Relaxed structures from a DFT study of these cases:
- bulk polar (Pca21) HfO2; stress-free
- bulk fcc Pd; stress-free
- a shorted capacitor of polar (Pca21) HfO2 (111) between Pd(111) electrodes; 6 cation planes thick, fcc Pd strained to fit the film, abrupt single-domain model

They can include metastable forms, forms that only their symmetry keeps from distorting, and reference structures, such as a clean host or a free molecule. Many lattices were held, and may come from another functional. Learned potentials proposed many of the starting structures, and made any amorphous part.

A periodic stack of film and electrode (24 Hf, 48 O and 35 Pd atoms), relaxed in r2SCAN+rVV10 with its third lattice vector free:
107
Lattice="-3.4706 6.1986 0 -7.2375 0 0 -2.4004 1.2787 29.5916" pbc="T T T"
Hf -5.124 3.23 0.009
Hf -8.888 3.278 0.13
O -3.416 2.033 0.529
O -8.981 5.387 0.937
O -6.936 3.025 0.975
O -0.607 0.449 1.71
O -4.575 3.741 1.967
O -6.8 6.236 2.104
O -9.079 3.253 2.283
O -5.452 1.205 2.794
Hf -3.511 2.063 2.762
Hf -7.246 2.144 2.864
Hf -8.622 5.292 2.984
Hf -5.124 5.372 3.071
O -6.897 4.133 3.507
O -1.724 1.252 3.812
O -3.193 5.108 3.886
O -4.069 2.569 4.653
O -8.032 5.856 4.945
O -6.8 2.146 5.057
O -5.309 5.357 5.209
O -8.924 3.316 5.698
Hf -6.98 4.166 5.714
Hf -3.487 4.244 5.814
Hf -1.38 1.208 5.9
Hf -5.123 1.286 6.007
O -10.378 6.237 6.437
O -3.18 1.032 6.829
O -5.195 3.371 6.757
O -7.545 4.673 7.603
O -8.024 1.776 7.869
O -3.027 4.251 7.985
O -5.308 1.265 8.145
O -5.156 5.43 8.615
Hf -10.455 6.276 8.648
Hf -4.851 3.323 8.835
Hf -6.958 6.351 8.753
Hf -8.591 3.395 8.946
O -3.139 2.146 9.373
O -8.675 5.48 9.704
O -6.646 3.143 9.775
O -7.565 0.592 10.539
O -4.239 3.913 10.769
O -6.493 6.337 10.923
O -8.767 3.377 11.091
O -5.157 1.327 11.559
Hf -3.217 2.188 11.563
Hf -6.966 2.249 11.683
Hf -8.309 5.422 11.783
Hf -4.809 5.489 11.906
O -6.579 4.243 12.345
O -8.699 1.397 12.658
O -10.105 5.29 12.725
O -3.87 2.827 13.351
O -7.642 6.027 13.714
O -6.544 2.243 13.833
O -4.993 5.52 14.07
O -8.583 3.533 14.521
Hf -6.677 4.289 14.516
Hf -8.281 1.32 14.716
Hf -10.456 4.335 14.657
Hf -4.84 1.41 14.751
O -9.995 6.352 15.236
O -2.915 1.587 15.413
O -4.979 3.441 15.47
Pd -7.234 4.955 17.226
Pd -9.28 6.692 17.336
Pd -7.805 2.314 17.35
Pd -9.84 4.078 17.438
Pd -4.642 5.857 17.424
Pd -3.178 1.402 17.459
Pd -5.23 3.205 17.509
Pd -8.864 1.204 19.727
Pd -6.257 2.075 19.711
Pd -8.273 3.857 19.702
Pd -5.702 4.746 19.734
Pd -10.32 5.621 19.736
Pd -7.724 6.508 19.66
Pd -3.654 2.969 19.768
Pd -7.301 0.967 22.002
Pd -4.699 1.867 22.022
Pd -9.321 2.749 22.016
Pd -6.711 3.63 22.007
Pd -4.12 4.519 22.045
Pd -8.741 5.402 22
Pd -6.158 6.294 21.995
Pd -3.134 1.631 24.293
Pd -7.74 2.529 24.264
Pd -9.778 4.277 24.304
Pd -7.183 5.18 24.313
Pd -11.816 6.064 24.285
Pd -9.198 6.955 24.282
Pd -5.149 3.427 24.365
Pd -8.787 1.394 26.537
Pd -10.232 5.8 26.504
Pd -6.2 2.259 26.633
Pd -3.583 3.135 26.621
Pd -8.191 4.04 26.636
Pd -7.645 6.708 26.638
Pd -5.63 4.935 26.662
O -10.26 5.844 28.499
O -3.498 2.907 28.689
O -5.733 5.489 28.835
O -7.961 2.511 28.976
Hf -2.452 1.307 29.413
O -7.89 6.598 29.352
Hf -6.263 1.316 29.581
